Calculated properties

Within HSE06 at r²SCAN's lattice, the calcium-hydrogen pair (Ca_Al–H_i) in α-alumina (R-3c) (charge +2, C1 symmetry, local vibrational mode: the 2nd highest of 2, a bend or wag of H across its bond to O) is found to have a harmonic vibrational frequency of 1241 cm-1.